Crystal, System, Theory, Remark, Result
"fluorinated wurtzite-phase ZnO(101̄0) in a rearranged configuration with surface fluorine, at an adsorbed HF loading of 1.5/nm²", 1.34 nm² cell, r2SCAN+rVV10, "a rebuilt layer, which a real surface needn't reach; from a provisional projection", "mean ICOHP of the intact back bonds to F, O before the modification (surface Zn bonded to 1 F of the added atoms) -1.94 eV; mean ICOHP of the intact back bonds to F, O after the modification (surface Zn bonded to 1 F of the added atoms) -1.75 eV"
"fluorinated monoclinic HfO2(001), with 7.6 bridging F per nm², after adsorbing 7.6 HF per nm²", 1.05 nm² cell, r2SCAN+rVV10, "a rebuilt layer, which a real surface needn't reach; from a provisional projection; the starting surface has a lower form", "mean ICOHP of the intact back bonds to F, O before the modification (surface Hf bonded to 1 F of the added atoms) -4.39 eV; mean ICOHP of the intact back bonds to F, O after the modification (surface Hf bonded to 1 F of the added atoms) -4.04 eV"